First-principles data

TiSnS4 in Imma, (110) surface, 10.0 Å film | DFT-r2SCAN | VBM depth below vacuum: 6.50 eV
InZnPd$_{2}$(110) surface in Fm-3m, d$_{slab}$ = 11.1 Å | DFT-PBEsol | work function Φ: 4.65 eV
Co$_{3}$Fe(10-10) surface in P-3m1, d$_{slab}$ = 4.2 Å | DFT-r2SCAN | work function Φ: 4.87 eV
Cr$_{2}$Ag$_{2}$SiS$_{6}$(010) surface in C2/m, d$_{slab}$ = 10.2 Å | DFT-HSE06 (remark: not the ground state) | magnetization M: 0.55 Bohr magnetons per atom
FeSi in Pm-3m | WC (remark: doubtful: the average over energy may be far from the value at the Fermi level itself, and can even change the other way) | electronic DOS in a window of about ±0.4 eV centered on the Fermi energy: 0.482 states/eV per atom
WMg$_{3}$N$_{3}$(001) surface in Cmcm, d$_{slab}$ = 6.6 Å | r2SCAN+D3(BJ)-ATM+SOC | γ$_{surf}$: 1.30 J m-2
Ag2HfCl6 in P-31m, sheet, 1 layer | rVV10 | VBM depth below vacuum: 6.98 eV
Ba$_{2}$Pd$_{4}$As$_{3}$Bi in C222, palladium-site silver (site 2 of 3), substitution level 1/12 | DFT-r2SCAN | substitution energy E$_{sub}$: 0.54 eV
InBi$_{2}$Sb$_{3}$Te$_{9}$ in P3m1, bismuth-site lead (site 1 of 2), substitution level 1/6 | HSE06+D3(BJ) (remark: doubtful: it includes the strain energy of another functional's geometry) | substitution energy E$_{sub}$: 0.15 eV
NaInGe2O6 in C2/c, N substituting for O (2-fold site), 1 in 24 | DFT-r2SCAN | substitution energy E$_{sub}$: 4.66 eV
Cr$_{3}$WV$_{2}$ in Cmmm | DFT-PBEsol | Debye temperature from elastic constants: 468.0 K
RhRuSrP$_{2}$(100) surface in I-4m2, d$_{slab}$ = 5.9 Å | DFT-PBEsol | work function Φ: 4.13 eV